* Sr-substituted m-phase ZrO2 (P21/c) with a Sr cation fraction of 6.25% and a compensating O-vacancy fraction of 3.12%, -2% biaxial strain relative to the polar phase's (001) plane, lowest-energy orientation for this phase, one Zr30Sr2O62 SQS cell: HSE06 on r²SCAN+rVV10 geometries (remark: not checked against measurements) shift of the highest occupied level from its position in the polar Pca2_1 film, using anion alignment -0.01 eV, ΔEC relative to the polar Pca21 film (aligned at the anions) -0.13 eV